Relaxed structures from a DFT study of interstitial H near the interface of amorphous HfO2 on amorphous Al2O3

They can include metastable forms and reference structures, such as a clean host or a free molecule. Learned potentials proposed many of the starting structures, and made any amorphous part.

A periodic cell (Al52HHf40O158, charge -1), relaxed in r2SCAN:
251
Lattice="11 0 0 0 11 0 0 0 23.3476" pbc="T T T"
Al 7.787 5.734 0.02
Al 3.325 7.171 0.045
O 0.77 4.526 0.157
Hf 0.056 6.563 0.273
Hf 1.208 9.521 0.35
O 2.429 0.182 0.521
Hf 4.718 2.299 0.451
O 9.685 3.08 0.513
O 3.775 5.465 0.547
O 7.107 7.258 0.643
Hf 8.185 1.835 0.819
Hf 4.52 10.004 0.995
Hf 8.058 8.95 1.12
O 1.743 7.624 1.192
O 10.03 8.215 1.164
O 4.433 7.833 1.357
O 8.608 10.97 1.457
O 7.489 4.983 1.625
O 1.009 1.954 1.681
O 6.311 9.838 1.836
Hf 5.381 5.831 1.882
O 4.405 1.137 2.004
O 5.076 3.756 1.961
O 10.202 5.642 2.032
Hf 0.076 3.776 2.164
O 0.837 9.908 2.334
O 7.042 1.745 2.578
O 3.396 9.927 2.647
Hf 2.353 0.735 2.767
O 1.648 4.42 3.062
Hf 2.91 7.983 3.11
Hf 10.656 8.378 3.151
O 8.442 9.041 3.198
O 3.911 6.26 3.339
Hf 8.442 5.261 3.386
Hf 7.368 10.899 3.424
O 9.543 3.455 3.516
O 6.607 6.465 3.532
Hf 5.314 2.612 3.662
O 1.168 7.232 3.741
O 3.516 1.798 4.151
O 9.434 6.97 4.19
O 9.01 0.564 4.431
O 1.283 0.852 4.448
O 7.099 3.939 4.354
O 4.535 4.203 4.619
Hf 2.641 5.101 4.634
Hf 7.512 7.941 4.817
O 6.366 9.718 4.758
O 3.275 8.521 4.975
O 10.754 9.16 4.986
O 6.489 1.49 5.074
Hf 8.417 2.483 5.063
Hf 10.778 0.104 5.479
O 1.93 3.46 5.567
Hf 5.741 5.534 5.646
O 7.784 6.005 5.737
O 5.801 7.552 5.922
O 10.061 4.979 6.029
O 1.345 5.993 6.047
Hf 10.588 7.125 6.047
O 4.235 0.22 6.093
Hf 2.68 1.592 6.135
Hf 4.685 9.238 6.091
O 10.289 2.06 6.189
O 8.602 8.564 6.34
O 3.83 5.843 6.464
O 1.454 10.988 6.812
O 8.077 3.129 6.916
O 4.389 2.773 6.987
Hf 0.629 4.068 7.003
Hf 5.703 1.182 7.194
O 7.751 0.753 7.348
O 0.967 8.187 7.275
O 9.947 10.579 7.375
O 6.293 4.975 7.514
Hf 8.456 5.053 7.458
Hf 2.561 6.907 7.681
O 1.633 2.403 7.82
O 9.788 6.737 7.835
Hf 8.001 9.767 7.8
O 5.922 10.098 7.777
O 3.716 8.653 7.885
Hf 9.394 1.714 8.083
Hf 0.665 9.907 8.329
O 10.08 3.741 8.4
O 1.525 5.263 8.392
Hf 4.897 3.998 8.618
O 3.819 0.752 8.66
H 7.875 8.065 8.814
O 5.988 2.297 8.947
O 0.019 0.846 9.322
O 4.119 5.892 9.286
O 8.368 5.396 9.507
Hf 4.263 9.918 9.46
Hf 2.173 1.642 9.626
O 3.193 3.495 9.67
O 8.648 10.264 9.666
Hf 9.417 7.222 9.8
O 10.932 8.64 9.85
O 2.09 10.299 9.768
O 8.76 2.169 9.933
O 2.151 7.253 9.911
O 5.793 8.49 10.079
Hf 2.172 5.183 10.295
Hf 9.557 3.971 10.502
O 5.764 10.947 10.52
O 0.78 3.721 10.559
O 5.627 4 10.771
Hf 5.575 1.901 10.919
Hf 4.565 7.107 10.857
O 10.504 5.971 10.993
Hf 7.278 9.691 11.062
Hf 10.051 0.686 11.178
O 3.581 8.882 11.23
O 3.673 1.517 11.253
Hf 1.466 8.826 11.305
O 8.366 7.915 11.386
O 1.222 1.363 11.587
O 8.129 0.383 11.906
O 10.083 2.562 12.039
O 3.218 5.924 12.001
O 6.162 6.487 12.023
O 8.252 4.417 12.058
Al 6.518 4.731 12.068
O 10.903 10.051 12.102
Al 0.783 3.07 12.216
Al 2.688 1.176 12.715
Al 10.723 6.221 12.742
O 6.401 2.164 12.752
O 1.103 7.385 12.804
Al 7.508 7.366 12.926
O 6.912 9.121 13.018
O 0.53 4.683 13.107
O 2.085 10.428 13.22
O 2.188 2.879 13.338
Al 8.114 1.38 13.394
O 9.051 6.364 13.53
O 4.209 0.634 13.646
Al 2.745 6.597 13.614
O 9.77 0.686 13.795
O 6.58 4.604 13.871
Al 0.294 10.654 13.857
Al 8.366 4.561 13.974
O 3.527 8.187 14.003
Al 5.573 1.555 14.207
O 8.658 2.839 14.329
Al 3.544 10.007 14.258
O 4.362 5.865 14.489
O 6.978 0.517 14.576
Al 1.495 4.055 14.655
O 6.75 7.302 14.73
Al 6.838 9.742 14.673
O 0.865 1.187 14.887
Al 10.226 2.095 14.957
O 1.927 5.812 15.046
Al 4.902 7.536 15.01
Al 5.38 4.615 15.137
O 10.83 9.62 15.224
O 5.174 9.5 15.289
O 5.199 2.809 15.418
O 10.844 3.783 15.4
O 8.221 9.187 15.634
O 8.429 5.203 15.795
O 3.064 10.797 15.787
Al 8.2 7.308 15.875
Al 2.189 1.334 16.036
O 2.406 3.187 15.975
O 9.976 7.071 16.208
Al 9.34 10.418 16.347
O 9.687 1.216 16.388
Al 10.248 5.176 16.442
Al 0.054 8.441 16.511
O 4.308 7.347 16.677
Al 2.274 6.248 16.787
O 5.856 4.899 16.885
Al 4.346 10.294 16.997
O 1.63 7.914 17.15
Al 5.511 2.392 17.175
Al 7.638 4.67 17.333
O 5.297 0.719 17.359
O 7.252 2.852 17.379
O 0.728 5.51 17.36
O 7.364 7.168 17.483
Al 8.52 1.655 17.59
O 10.346 9.684 17.643
O 8.014 10.981 17.612
O 2.488 1.549 17.747
Al 2.537 3.387 17.769
Al 5.618 7.617 17.806
O 9.59 4.385 17.949
O 3.197 5.17 17.876
O 5.529 9.333 18.027
O 2.965 10.066 18.208
O 4.412 3.168 18.423
Al 4.904 4.984 18.454
Al 2.123 8.65 18.687
Al 6.866 10.263 18.694
O 1.175 3.546 18.953
Al 0.166 5.052 19.037
O 7.622 5.137 19.076
O 9.15 2.057 19.155
O 5.317 6.587 19.175
Al 10.697 10.373 19.244
Al 2.696 0.508 19.251
Al 8.018 6.987 19.268
O 9.738 6.891 19.514
O 7.66 8.877 19.505
O 0.864 0.632 19.558
Al 8.824 3.851 19.596
O 0.69 8.987 19.683
O 1.128 6.258 19.977
O 3.069 7.926 19.955
O 6.712 0.441 20.095
Al 1.008 2.306 20.202
O 2.761 1.996 20.29
O 5.362 4.447 20.279
Al 3.985 3.219 20.398
O 9.459 10.777 20.408
Al 8.276 1.284 20.543
Al 0.014 7.561 20.474
O 3.79 10.654 20.546
O 10.272 4.244 20.556
Al 2.702 6.322 20.799
O 7.842 3.05 20.865
Al 5.738 6.102 20.99
O 7.274 6.996 20.994
O 2.993 4.544 21.134
Al 7.263 8.732 21.216
Al 3.993 8.898 21.152
Al 5.296 0.319 21.264
O 5.08 2.254 21.428
O 5.677 9.387 21.537
Al 6.397 3.503 21.656
O 4.341 6.978 21.728
O 0.498 2.429 21.914
O 0.076 8.098 22.183
Al 9.542 10.627 22.16
O 8.481 1.018 22.314
Al 10.39 3.887 22.364
O 6.416 5.113 22.418
O 1.958 6.369 22.446
O 8.388 9.309 22.456
O 9.45 5.553 22.742
O 3.139 8.975 22.795
Al 2.526 4.583 22.917
O 0.086 10.964 22.889
O 5.192 0.4 23.044
O 2.85 2.819 23.24
Al 1.369 1.575 23.289
O 6.643 2.739 23.303

A periodic cell (Al52HHf40O158, charge +1), relaxed in r2SCAN:
251
Lattice="11 0 0 0 11 0 0 0 23.3476" pbc="T T T"
Al 7.798 5.73 0.002
Al 3.318 7.161 0.036
O 0.761 4.512 0.154
Hf 0.065 6.553 0.253
Hf 1.203 9.495 0.338
Hf 4.704 2.287 0.447
O 2.431 0.164 0.545
O 9.675 3.087 0.515
O 3.769 5.452 0.544
O 7.118 7.247 0.648
Hf 8.179 1.843 0.806
Hf 4.519 9.99 0.991
Hf 8.071 8.937 1.071
O 1.749 7.607 1.196
O 10.06 8.232 1.15
O 4.426 7.828 1.348
O 8.599 10.981 1.47
O 7.494 4.977 1.609
O 0.981 1.933 1.673
Hf 5.387 5.818 1.84
O 6.325 9.816 1.796
O 4.427 1.133 2.018
O 5.081 3.748 1.957
O 10.201 5.647 2.028
Hf 0.064 3.761 2.139
O 0.89 9.874 2.352
O 7.083 1.77 2.643
Hf 2.341 0.713 2.743
O 3.452 9.929 2.699
O 1.667 4.409 2.998
Hf 2.913 7.998 3.109
Hf 10.678 8.343 3.137
O 8.46 9.038 3.161
O 3.937 6.289 3.349
Hf 7.391 10.883 3.35
Hf 8.461 5.284 3.353
O 9.546 3.488 3.538
O 6.604 6.474 3.498
Hf 5.287 2.615 3.664
O 1.188 7.18 3.725
O 3.458 1.832 4.114
O 9.452 6.992 4.187
O 7.078 3.983 4.341
O 1.244 0.847 4.427
O 8.948 0.545 4.5
Hf 2.602 5.124 4.546
O 4.506 4.232 4.571
Hf 7.493 7.962 4.74
O 6.341 9.751 4.704
Hf 8.381 2.505 5.038
O 3.229 8.439 5.043
O 10.791 9.154 4.987
O 6.441 1.586 5.199
Hf 10.754 0.112 5.478
O 1.862 3.517 5.534
Hf 5.779 5.567 5.515
O 7.805 6.043 5.677
O 5.766 7.571 5.869
Hf 4.665 9.305 6.033
O 4.172 0.267 6.081
Hf 2.606 1.617 6.054
O 10.133 5.135 6.123
O 1.433 6.083 6.055
Hf 10.608 7.216 6.079
O 10.291 2.074 6.163
O 8.557 8.666 6.235
O 3.89 5.65 6.617
O 1.406 0.036 6.825
O 4.282 2.799 6.818
O 8.161 3.203 6.889
Hf 0.694 4.184 7.03
Hf 5.631 1.299 7.237
O 0.973 8.224 7.346
O 6.337 5.021 7.417
Hf 8.458 5.139 7.445
O 9.898 10.666 7.426
O 7.702 0.888 7.608
Hf 2.641 6.987 7.625
Hf 7.92 9.89 7.608
O 5.877 10.171 7.678
O 1.642 2.485 7.83
O 9.614 6.974 7.83
O 3.736 8.722 7.892
Hf 9.451 1.82 8.068
Hf 4.674 4.209 8.214
O 10.123 3.832 8.405
O 1.543 5.419 8.445
Hf 0.653 9.974 8.37
O 3.885 0.897 8.631
O 5.888 2.677 8.897
O 4.105 5.987 9.25
O 0.027 0.873 9.376
O 8.409 9.281 9.382
Hf 4.324 10.09 9.439
O 8.404 5.495 9.493
Hf 2.193 1.729 9.636
O 3.317 3.557 9.662
O 2.132 10.416 9.729
Hf 9.43 7.361 9.843
O 0.03 8.686 9.918
O 8.903 2.212 9.99
O 5.791 8.551 9.98
O 2.308 7.331 10.158
Hf 2.281 5.226 10.299
O 5.898 0.097 10.394
O 0.916 3.748 10.514
Hf 9.622 4.085 10.455
Hf 4.478 7.329 10.786
Hf 5.498 2.176 10.866
O 10.513 6.029 10.986
Hf 7.244 9.702 11.064
O 3.678 1.479 11.233
Hf 10.196 0.93 11.308
O 3.662 9.132 11.253
O 5.359 4.062 11.447
O 8.295 7.838 11.428
Hf 1.53 8.998 11.366
O 1.273 1.464 11.644
H 7.253 4.412 11.63
O 8.306 0.283 11.766
O 8.169 4.333 11.955
O 10.21 2.833 12.108
O 3.384 5.878 12.116
O 10.964 10.154 12.087
Al 0.927 3.221 12.228
O 5.9 6.698 12.166
Al 2.744 1.205 12.744
O 6.458 1.93 12.68
Al 10.703 6.264 12.735
Al 5.155 5.194 12.756
O 1.057 7.48 12.814
Al 7.433 7.333 12.92
O 6.892 9.136 12.992
O 0.774 4.864 13.06
O 2.117 10.414 13.214
Al 8.086 1.302 13.329
O 2.301 2.946 13.361
O 9.012 6.256 13.476
O 9.841 0.784 13.648
Al 2.527 6.659 13.569
O 4.214 0.631 13.679
O 6.475 4.544 13.909
Al 8.235 4.505 13.873
Al 0.324 10.681 13.862
O 3.499 8.119 13.984
Al 5.632 1.494 14.19
O 8.602 2.809 14.268
Al 3.574 9.983 14.264
O 4.451 5.682 14.418
O 7.031 0.439 14.588
Al 1.574 4.09 14.688
O 6.737 7.288 14.712
Al 6.833 9.67 14.678
O 0.894 1.204 14.859
Al 10.216 2.135 14.884
Al 4.884 7.476 14.967
O 2.013 5.838 15.083
O 10.812 9.632 15.192
O 10.862 3.818 15.285
Al 5.43 4.468 15.307
O 5.15 9.438 15.251
O 5.246 2.672 15.505
O 8.217 9.135 15.641
O 8.4 5.186 15.775
O 3.083 10.784 15.795
Al 8.202 7.248 15.868
Al 2.202 1.329 16.037
O 2.429 3.185 15.997
O 9.994 7.051 16.145
O 9.668 1.209 16.301
Al 10.249 5.17 16.395
Al 9.306 10.399 16.356
Al 0.056 8.438 16.483
O 4.29 7.203 16.615
Al 2.32 6.249 16.83
O 5.867 4.869 16.966
Al 4.306 10.259 17.038
O 1.628 7.908 17.153
Al 5.551 2.283 17.277
O 0.739 5.485 17.327
O 7.269 2.83 17.414
Al 7.673 4.67 17.362
O 5.374 0.598 17.53
O 7.358 7.103 17.464
Al 8.566 1.655 17.573
O 10.352 9.673 17.62
O 8.028 10.985 17.607
O 2.532 1.524 17.745
Al 2.555 3.361 17.795
Al 5.601 7.527 17.767
O 9.583 4.377 17.915
O 3.206 5.132 17.93
O 5.484 9.234 17.959
O 2.933 10.05 18.222
O 4.434 3.115 18.459
Al 4.913 4.931 18.521
Al 6.757 10.308 18.61
Al 2.091 8.637 18.705
O 1.161 3.514 18.931
Al 0.175 5.03 19.006
O 7.633 5.127 19.106
O 9.177 2.048 19.153
O 5.311 6.56 19.18
Al 10.679 10.36 19.228
Al 2.678 0.493 19.269
Al 7.994 7.001 19.264
O 7.582 8.896 19.445
O 0.845 0.624 19.534
O 9.713 6.919 19.497
Al 8.824 3.836 19.603
O 0.669 8.984 19.692
O 1.113 6.25 19.958
O 3.056 7.91 19.954
O 6.696 0.43 20.096
Al 0.974 2.292 20.195
O 2.731 1.983 20.304
O 5.347 4.433 20.309
Al 3.962 3.194 20.431
O 9.446 10.763 20.395
Al 8.267 1.263 20.528
O 10.28 4.237 20.54
Al 10.993 7.55 20.465
O 3.783 10.643 20.545
Al 2.686 6.307 20.79
O 7.834 3.029 20.859
Al 5.739 6.109 20.997
O 7.264 7.023 20.995
O 2.971 4.529 21.136
Al 7.247 8.77 21.166
Al 3.984 8.884 21.15
Al 5.289 0.305 21.27
O 5.067 2.242 21.449
O 5.66 9.386 21.558
Al 6.392 3.495 21.655
O 4.33 6.97 21.73
O 0.475 2.414 21.913
Al 9.553 10.629 22.141
O 0.08 8.087 22.178
O 8.493 1.018 22.313
Al 10.387 3.878 22.349
O 6.421 5.111 22.418
O 1.948 6.354 22.443
O 8.387 9.314 22.428
O 9.458 5.547 22.727
O 3.12 8.968 22.792
Al 2.515 4.566 22.917
O 0.095 10.957 22.888
O 5.183 0.393 23.052
O 2.833 2.801 23.243
Al 1.353 1.552 23.28
O 6.633 2.735 23.312

A periodic cell (Al52HHf40O158, charge +1), relaxed in r2SCAN:
251
Lattice="11 0 0 0 11 0 0 0 23.3476" pbc="T T T"
Al 3.317 7.154 0.039
O 0.763 4.508 0.158
Hf 0.059 6.546 0.255
Hf 1.203 9.492 0.341
Hf 4.705 2.277 0.434
O 2.431 0.159 0.541
O 9.68 3.076 0.522
O 3.762 5.449 0.551
O 7.114 7.254 0.634
Hf 8.181 1.833 0.813
Hf 4.522 9.984 0.993
Hf 8.074 8.935 1.097
O 1.741 7.601 1.205
O 10.053 8.216 1.163
O 4.427 7.817 1.352
O 8.596 10.97 1.481
O 7.493 4.98 1.607
O 0.991 1.93 1.676
Hf 5.383 5.81 1.841
O 6.319 9.811 1.822
O 5.076 3.741 1.947
O 4.421 1.127 2.008
O 10.205 5.635 2.033
Hf 0.075 3.757 2.145
O 0.88 9.871 2.353
O 7.078 1.757 2.628
Hf 2.34 0.699 2.744
O 3.44 9.914 2.685
O 1.669 4.4 3.023
Hf 2.914 7.976 3.101
Hf 10.681 8.331 3.145
O 8.456 9.03 3.183
Hf 8.459 5.27 3.355
O 3.933 6.267 3.351
Hf 7.378 10.88 3.377
O 9.552 3.477 3.543
O 6.605 6.457 3.503
Hf 5.289 2.606 3.64
O 1.187 7.172 3.752
O 3.482 1.788 4.127
O 9.456 6.973 4.188
O 7.075 3.951 4.335
O 1.24 0.839 4.422
O 8.965 0.536 4.489
O 4.51 4.208 4.582
Hf 2.615 5.104 4.574
Hf 7.501 7.931 4.747
O 6.353 9.729 4.745
Hf 8.4 2.489 5.03
O 3.25 8.444 5.013
O 10.792 9.135 4.999
O 6.447 1.53 5.134
Hf 10.761 0.092 5.482
O 1.862 3.49 5.541
Hf 5.788 5.527 5.545
O 7.818 5.998 5.671
O 5.776 7.529 5.879
Hf 4.671 9.246 6.049
Hf 2.603 1.606 6.051
O 10.152 5.113 6.128
O 1.458 6.048 6.088
Hf 10.65 7.18 6.077
O 4.131 0.205 6.153
O 10.309 2.061 6.172
O 8.566 8.609 6.254
O 3.917 5.604 6.666
O 1.416 0.006 6.816
O 4.273 2.749 6.842
O 8.169 3.194 6.87
Hf 0.687 4.127 7.046
Hf 5.658 1.241 7.133
O 6.374 5.023 7.449
O 0.998 8.19 7.353
O 9.918 10.622 7.432
O 7.742 0.835 7.472
Hf 8.482 5.125 7.461
Hf 7.946 9.846 7.61
Hf 2.642 6.919 7.708
O 5.899 10.124 7.72
O 1.635 2.418 7.844
O 9.653 6.94 7.844
O 3.761 8.664 7.895
Hf 9.435 1.805 8.062
Hf 4.761 4.16 8.281
O 10.094 3.82 8.423
Hf 0.679 9.938 8.357
O 1.519 5.339 8.468
O 5.997 2.541 8.693
O 4.039 0.916 8.855
O 4.099 5.932 9.26
O 0.005 0.829 9.385
O 8.416 9.249 9.405
Hf 4.33 9.98 9.444
O 8.38 5.515 9.533
Hf 2.126 1.684 9.689
O 3.321 3.478 9.65
O 2.16 10.407 9.694
Hf 9.486 7.333 9.851
O 0.051 8.668 9.928
O 8.857 2.18 9.97
O 2.311 7.294 10.026
O 5.795 8.451 10.097
Hf 2.253 5.141 10.322
O 5.88 0.002 10.488
Hf 5.322 1.993 10.537
O 0.921 3.628 10.529
Hf 9.55 4.043 10.514
O 5.616 3.993 10.736
Hf 4.399 7.187 10.83
O 10.573 5.981 10.974
H 6.832 6.321 11.08
Hf 7.255 9.627 11.091
O 3.622 9.034 11.239
Hf 10.164 0.836 11.295
O 3.56 1.502 11.284
Hf 1.514 8.921 11.405
O 8.391 7.825 11.482
O 1.193 1.371 11.686
O 8.226 0.302 11.789
O 6.289 6.339 11.896
O 3.281 5.91 12.03
O 10.148 2.72 12.088
O 8.254 4.385 12.056
O 10.924 10.078 12.117
Al 0.862 3.134 12.25
Al 6.511 4.229 12.179
O 6.343 2.288 12.574
Al 10.789 6.244 12.736
Al 2.681 1.173 12.782
O 1.146 7.431 12.81
Al 7.561 7.285 13.002
O 6.861 9.04 13.002
O 0.691 4.758 13.063
O 2.091 10.398 13.229
Al 8.109 1.381 13.287
O 2.232 2.886 13.385
O 9.127 6.298 13.542
O 4.208 0.631 13.645
Al 2.784 6.582 13.643
O 9.809 0.75 13.672
O 6.615 4.607 13.915
Al 0.299 10.658 13.876
Al 8.407 4.566 14.007
O 3.569 8.183 13.969
Al 5.561 1.622 14.077
O 8.617 2.816 14.286
Al 3.573 10 14.266
O 6.948 0.532 14.393
O 4.396 5.876 14.476
Al 6.821 9.771 14.628
Al 1.528 4.072 14.682
O 6.78 7.246 14.724
O 0.858 1.18 14.889
Al 10.208 2.11 14.914
Al 4.923 7.544 15.022
O 1.96 5.823 15.071
Al 5.392 4.625 15.157
O 10.792 9.628 15.219
O 10.82 3.817 15.316
O 5.189 9.492 15.276
O 5.197 2.817 15.361
O 8.188 9.208 15.602
O 8.436 5.198 15.809
O 3.053 10.778 15.784
Al 8.191 7.329 15.916
O 2.386 3.179 16
Al 2.182 1.321 16.053
O 9.963 7.089 16.217
O 9.632 1.206 16.32
Al 10.24 5.184 16.441
Al 9.317 10.407 16.361
Al 0.055 8.451 16.514
O 4.317 7.353 16.678
Al 2.272 6.25 16.815
O 5.857 4.893 16.892
Al 4.337 10.303 17.011
Al 5.5 2.393 17.133
O 1.627 7.917 17.153
O 5.296 0.724 17.31
O 7.243 2.841 17.344
Al 7.642 4.644 17.334
O 0.721 5.503 17.352
O 7.35 7.186 17.497
Al 8.505 1.647 17.571
O 10.344 9.691 17.642
O 8.009 10.968 17.613
O 2.49 1.536 17.758
Al 2.546 3.376 17.788
Al 5.606 7.627 17.831
O 9.592 4.365 17.94
O 3.198 5.172 17.895
O 5.521 9.345 18.041
O 2.96 10.064 18.216
O 4.415 3.161 18.411
Al 4.909 4.976 18.463
Al 2.119 8.649 18.695
Al 6.875 10.247 18.712
O 1.175 3.54 18.953
Al 0.163 5.042 19.034
O 9.127 2.05 19.139
O 7.622 5.124 19.069
O 5.319 6.58 19.189
Al 10.697 10.372 19.245
Al 2.691 0.501 19.265
Al 8.012 6.97 19.279
O 9.734 6.874 19.513
O 7.657 8.859 19.521
O 0.86 0.63 19.565
Al 8.825 3.839 19.595
O 0.682 8.982 19.683
O 1.125 6.25 19.972
O 3.066 7.916 19.956
O 6.709 0.432 20.1
Al 1.006 2.304 20.205
O 2.759 1.991 20.296
O 5.367 4.433 20.281
Al 3.987 3.209 20.399
O 9.453 10.778 20.401
Al 8.272 1.28 20.543
Al 0.01 7.551 20.467
O 10.275 4.229 20.551
O 3.785 10.642 20.556
Al 2.696 6.309 20.794
O 7.853 3.048 20.881
Al 5.727 6.091 20.998
O 7.275 6.973 21.015
O 2.995 4.533 21.136
Al 7.258 8.713 21.229
Al 3.987 8.886 21.155
Al 5.294 0.304 21.266
O 5.078 2.243 21.437
O 5.673 9.371 21.55
Al 6.395 3.493 21.659
O 4.331 6.968 21.736
O 0.486 2.414 21.916
Al 9.553 10.625 22.146
O 0.082 8.089 22.181
O 8.487 1.009 22.32
Al 10.383 3.87 22.355
O 6.39 5.1 22.437
O 1.948 6.351 22.446
O 8.4 9.303 22.451
O 9.452 5.54 22.734
O 3.124 8.961 22.799
Al 2.518 4.562 22.913
O 0.092 10.954 22.896
O 5.188 0.383 23.046
O 2.835 2.797 23.24
Al 1.357 1.55 23.283
O 6.637 2.724 23.312
Al 7.786 5.73 23.342
